Compound; Theory; Remark; log10 of the thermal desorption rate constant k_des in s⁻¹ at 200 °C; log10 of the thermal desorption rate constant k_des in s⁻¹ at 300 °C; log10 of the thermal desorption rate constant k_des in s⁻¹ at 400 °C
CH2CHCCH on the Si/Ti-terminated C54 TiSi2(131) surface (a < b < c setting); detailed balance with unit sticking on optB88-vdW//rev-vdW-DF2; the same calculation in rev-vdW-DF2 missed its lab check on binding energies; -17.1; -10.8; -6.4
H2 adsorbed on the Al/Ru termination of RuAl(110); detailed balance with unit sticking on r2SCAN+rVV10//rev-vdW-DF2; "the same calculation in rev-vdW-DF2 missed its lab check on binding energies; the slab's lower magnetic state isn't used"; 4.7; 6.4; 7.5
CpH adsorbed on Al/Cu-terminated θ-CuAl2(101); detailed balance with unit sticking on optB88-vdW//rev-vdW-DF2; the same calculation in rev-vdW-DF2 missed its lab check on binding energies; 11.2; 12.3; 13.1
Al(CH3)BrCl adsorbed on Al-terminated D023-ZrAl3(110); detailed balance with unit sticking on rev-vdW-DF2; this method missed its lab check on binding energies; -3.1; 0.4; 2.8
AlCl2I* on Al/Cu-terminated η2-CuAl(001), Miller indices in the b < c < a setting; detailed balance with unit sticking on RPBE//rev-vdW-DF2; the same calculation in rev-vdW-DF2 missed its lab check on binding energies; 3.4; 5.8; 7.5
cyclo[C(CHCH3)CHCHCHCH]* on Al-terminated Ni2Al3(10-11); detailed balance with unit sticking on RPBE//rev-vdW-DF2; the same calculation in rev-vdW-DF2 missed its lab check on binding energies; 2.3; 5.1; 7.0
CF3CHO adsorbed on the Rh (100) facet; detailed balance with unit sticking on optB88-vdW//rev-vdW-DF2; the same calculation in rev-vdW-DF2 missed its lab check on binding energies; 2.4; 5.1; 7.0
adsorbed SiCl2 on the Mo–Si-terminated t-MoSi2(110) surface (t = tetragonal); detailed balance with unit sticking on optB88-vdW//rev-vdW-DF2; the same calculation in rev-vdW-DF2 missed its lab check on binding energies; -8.2; -3.8; -0.8
Al(CH3)2F/NiAl(100) (Al-terminated); detailed balance with unit sticking on rev-vdW-DF2; "this method missed its lab check on binding energies; some starts fell apart, so it may be short-lived"; -1.5; 1.7; 3.9
SiF2 adsorbed on the Pt (111) facet; detailed balance with unit sticking on RPBE//rev-vdW-DF2; the same calculation in rev-vdW-DF2 missed its lab check on binding energies; -11.4; -6.5; -3.1
CH3CH(CH3)NCHCHNC(CH2)CH3 adsorbed on Ni/Si-terminated NiSi(010) (axes b < a < c); detailed balance with unit sticking on optB88-vdW//rev-vdW-DF2; the same calculation in rev-vdW-DF2 missed its lab check on binding energies; -22.2; -14.6; -9.3
MoBr3/Mo5Si3(110) (Si-terminated); detailed balance with unit sticking on optB88-vdW//rev-vdW-DF2; the same calculation in rev-vdW-DF2 missed its lab check on binding energies; -34.7; -25.4; -18.9
C2H2 adsorbed on the Co/Si termination of CoSi2(110); detailed balance with unit sticking on r2SCAN+rVV10//rev-vdW-DF2; the same calculation in rev-vdW-DF2 missed its lab check on binding energies; -14.1; -8.6; -4.8
CH3Cl adsorbed on the Hf/N termination of HfN(100); detailed balance with unit sticking on rev-vdW-DF2; this method missed its lab check on binding energies; 9.3; 10.2; 10.8